orthorhombic CdSnSbP (space group I212121)
functional: the study of doping limits (r2SCAN+rVV10, against HSE06's band edges)
p-type dopability limit above the valence band edge: -0.13 eV
depth of the n-type pinning level below the bottom of the conduction band: -0.47 eV
lower of the n-type and p-type doping limits: -0.47 eV

SmInS3 (space group Pnma)
functional: the study of doping limits (r2SCAN, against HSE06's band edges)
p-type dopability limit above the valence band edge: 0.21 eV
depth of the n-type pinning level below the bottom of the conduction band: 0.196 eV

rhombohedral Ca2Zr7O16 (space group R-3)
functional: the study of doping limits (r2SCAN, against HSE06's band edges)
p-type dopability limit above the valence band edge: 1.57 eV
depth of the n-type pinning level below the bottom of the conduction band: 0.73 eV

trigonal Ba3Bi2TeO9 (space group P-3c1)
functional: the study of doping limits (r2SCAN, against HSE06's band edges)
p-type dopability limit above the valence band edge: 0.42 eV

ZnInAsTe (space group Pmn21)
functional: the study of doping limits (r2SCAN+rVV10, against HSE06's band edges)
p-type dopability limit above the valence band edge: 0.04 eV
depth of the n-type pinning level below the bottom of the conduction band: 0.10 eV
lower of the n-type and p-type doping limits: 0.04 eV

tetragonal Cd2GeSiP4 (space group I-4)
functional: the study of doping limits (r2SCAN+rVV10, against HSE06's band edges)
p-type dopability limit above the valence band edge: 0.02 eV
depth of the n-type pinning level below the bottom of the conduction band: 0.26 eV
lower of the n-type and p-type doping limits: 0.02 eV

orthorhombic Ga2Te3 (space group Imm2)
functional: the study of doping limits (r2SCAN, against HSE06's band edges)
p-type dopability limit above the valence band edge: -0.53 eV
depth of the n-type pinning level below the bottom of the conduction band: 0.27 eV

orthorhombic MgAl2GeN4 (space group Pmn21)
functional: the study of doping limits (r2SCAN, against HSE06's band edges)
p-type dopability limit above the valence band edge: 1.81 eV
depth of the n-type pinning level below the bottom of the conduction band: 1.97 eV
lower of the n-type and p-type doping limits: 1.81 eV